DFT results

methylated amorphous SiO2 with 2.8 Si-CH3/nm² and 1.4 OH/nm² (model of SiOCH), inhibitor layer of 1,3-diisopropylimidazol-2-ylidene (bound by IiPr + H* → C9H17N2*), 1.45 nm² cell / rev-vdW-DF2//r2SCAN+rVV10 (remark: r2SCAN+rVV10 missed its lab check on layers' densities and losses; one more molecule would fit; one patch of a glass that a learned potential made; the slab may have a lower form) / saturation density of molecules, until sites are exhausted or further molecules bind over 0.5 eV more weakly than the first 0.7 molecules per nm²
amorphous Al2O3 surface with an OH density of 7.2 nm⁻², inhibitor layer of HCOOH (bound by HCOOH + OH* → CHO2* + H2O), 1.11 nm² cell / optB88-vdW//r2SCAN+rVV10 (remark: r2SCAN+rVV10 missed its lab check on layers' densities and losses; one patch of a glass that a learned potential made; sensitive to the site; the slab has a lower form) / saturation density of molecules, until sites are exhausted or further molecules bind over 0.8 eV more weakly than the first 4.5 molecules per nm²
clean (110) facet of Mo, inhibitor layer of 1,2,4-triazole (bound by triazole → C2H3N3*), 1.54 nm² cell / RPBE//r2SCAN+rVV10 (remark: r2SCAN+rVV10 missed its lab check on layers' densities and losses) / saturation density of molecules, until sites are exhausted or further molecules bind over 2.0 eV more weakly than the first 2.6 molecules per nm²
clean (0001) facet of Ru, inhibitor layer of pentanenitrile (bound by BuCN → C5H8N* + ½ H2), 1.57 nm² cell / RPBE//r2SCAN+rVV10 (remark: r2SCAN+rVV10 missed its lab check on layers' densities and losses) / saturation density of molecules, until sites are exhausted or further molecules bind over 1.4 eV more weakly than the first 2.5 molecules per nm²
amorphous HfO2 surface with an OH density of 6.7 nm⁻², inhibitor layer of acetylacetone (enol) (bound by Hacac + OH* → C5H7O2* + H2O), 1.19 nm² cell / optB88-vdW//r2SCAN+rVV10 (remark: r2SCAN+rVV10 missed its lab check on layers' densities and losses; one patch of a glass that a learned potential made) / saturation density of molecules, until sites are exhausted or further molecules bind over 1.1 eV more weakly than the first 3.3 molecules per nm²
clean (110) facet of W, inhibitor layer of tris(dimethylamino)(methyl)silane (bound by SiMe(NMe2)3 → SiC5H15N2* + C2H6N*), 1.48 nm² cell / optB88-vdW//r2SCAN+rVV10 (remark: r2SCAN+rVV10 missed its lab check on layers' densities and losses) / saturation density of molecules, until sites are exhausted or further molecules bind over 1.7 eV more weakly than the first 1.3 molecules per nm²
clean (111) facet of Cu, inhibitor layer of trimethylamine (bound by NMe3 → C3H8N* + ½ H2), 1.48 nm² cell / rev-vdW-DF2//r2SCAN+rVV10 (remark: r2SCAN+rVV10 missed its lab check on layers' densities and losses; the full layer is unfavourable at 200 °C and 100 Pa; this layer may not form) / saturation density of molecules, until sites are exhausted or further molecules bind over 0.5 eV more weakly than the first 2.7 molecules per nm²
a-Si3N4 with 4.3 NH2/nm² and 4.3 NH/nm², inhibitor layer of hexanethiol (bound by HexSH → C6H13S* + H*, opening a bond of the surface), 1.16 nm² cell / optB88-vdW//r2SCAN+rVV10 (remark: r2SCAN+rVV10 missed its lab check on layers' densities and losses; one patch of a glass that a learned potential made; sensitive to the site; the slab has a lower form; this layer may not form) / saturation density of molecules, until sites are exhausted or further molecules bind over 1.0 eV more weakly than the first 2.6 molecules per nm²